Calculated properties

crystal & symmetry & theory & net magnetic moment [μB per atom] \\
\hline
F$_2$LaLuO$_2$ & No. 4 & HSE06 & 0.0 \\